compound  symmetry  theory  remark  enthalpy of mixing ΔH_mix from the C2/m end members K2SrZn2S4 and K2SrZn2Se4 [meV per atom]
K2SrZn2Se3S  Cm  HSE06 hybrid DFT  doubtful: the cell and its end members may not have kept one structure  7.639